Calculated properties

When thermal atomic layer deposition of Ru on Ru(0001) using Ru(hfac)2(CO)₂ followed by H₂O (doses: 10 Pa for 2 s then 100 Pa for 10 s, with 5 s purges, hfac: hexafluoroacetylacetonate) is calculated with a mean-field microkinetic model on optB88-vdW//rev-vdW-DF2 (worse than guessing on published processes) (remark: this model missed its lab check; the model has no sink for the precursor's carbon, so any that stays limits growth), the lowest temperature of the ALD window (scanned from 50 to 400 °C) is 275 °C.